formula & symmetry & functional & result \\
\hline
Mo2AsTe4 & P-3m1 & r2SCAN+rVV10 & theoretical density 7.19 g/cc; ΔE vs. competing phases 1 meV per atom; E$_{coh}$ per atom 3.84 eV per atom \\
Ni$_{4}$CuBe$_{8}$ & R$\bar{3}$m & DFT-r2SCAN & theoretical density 5.44 g/cc; ΔE vs. competing phases 40 meV per atom; E$_{coh}$ per atom 4.37 eV per atom; density of states at the Fermi energy 0.39 per eV per atom \\
Sc$_{2}$Ge$_{5}$Te$_{9}$ & P31m & r2SCAN+rVV10 & theoretical density 5.52 g/cc; ΔE vs. competing phases 15 meV per atom; E$_{coh}$ per atom 3.68 eV per atom; density of states at the Fermi energy 0.25 per eV per atom \\
Fe$_{4}$B$_{6}$O$_{13}$ & I$\bar{4}$2m & r2SCAN+U & theoretical density 3.85 g/cc; ΔE vs. competing phases -18 meV per atom \\